First-principles data

We ran MACE-MPA-0 (machine-learned potential) on ordered Hf₁.₅Zr₀.₅Sb₂O (space group Amm2) (remark: without LO-TO splitting) and found that its top optical phonon is 661 cm-1.